Within DFT (r2SCAN), La2Mn2O7 (space group Cmc21) is found to have a density of 6.38 g/cm³ and a cohesive energy per atom of 5.98 eV atom⁻¹.

In the lab, TaS2 (P-3m1) shows a density of 7.16 g/cm³ (1s, x-ray). In the lab, TaS2 (phase not stated) shows a cohesive energy of 5.87 eV per atom. 1T-TaS2 (space group P-3m1) was studied in r2SCAN+rVV10, where its density equals 6.97 g/cm³, its formation energy with respect to competing phases equals 23 meV/atom, its cohesive energy per atom equals 6.02 eV atom⁻¹ and its DOS at E_F equals 0.49 per eV per atom.

Within rev-vdW-DF2, PbFCl-type CaClF is found to have a density of 3.08 g/cm³ and a formation energy with respect to competing phases of -34 meV/atom.

Fe2 O4 Sc1 (space group Imma, #74) was studied in DFT-PBE, where its density equals 4.65 g/cm³, its formation energy with respect to competing phases equals 69 meV/atom, its cohesive energy per atom equals 5.76 eV atom⁻¹ and its DOS at E_F equals 0.84 per eV per atom.

Hf1 N2 Zn1 (space group P6_3mc, #186) was studied in DFT (r2SCAN), where its density equals 9.36 g/cm³, its formation energy with respect to competing phases equals -66 meV/atom and its cohesive energy per atom equals 5.52 eV atom⁻¹.

K3 O12 Ta2 W2 (space group P4/mmm, #123) was studied in DFT (r2SCAN), where its density equals 7.12 g/cm³, its formation energy with respect to competing phases equals 25 meV/atom, its cohesive energy per atom equals 6.24 eV atom⁻¹ and its DOS at E_F equals 0.13 per eV per atom.

I1 Lu1 O1 (space group R-3m, #166) was studied in r2SCAN+rVV10, where its density equals 7.92 g/cm³, its formation energy with respect to competing phases equals 67 meV/atom and its cohesive energy per atom equals 5.85 eV atom⁻¹.

Within DFT (r2SCAN), Al5 Mn8 Ta3 (space group Pm-3m, #221) is found to have a density of 7.97 g/cm³, a formation energy with respect to competing phases of 18 meV/atom, a cohesive energy per atom of 4.47 eV atom⁻¹ and a DOS at E_F of 0.40 per eV per atom.